YCo in Pnma | r2SCAN | mass density 5.85 g/cm3 | ΔE vs. competing phases 24 meV atom⁻¹ | E_coh per atom 4.52 eV per atom | total density of states (TDOS) at EF 0.57 per eV per atom
Al₄BiSb₃ in I4̄2m, No. 121, (110) surface | r2SCAN+rVV10 | surface energy per unit area 0.71 J/m²
GaMg₂Pt in P6₃/mmc, No. 194 | r2SCAN | bulk modulus 97 GPa
CaHf₂NaO₉SrTa in Pnma, No. 62 | HSE06 | total magnetic moment per atom 0.00 μB/atom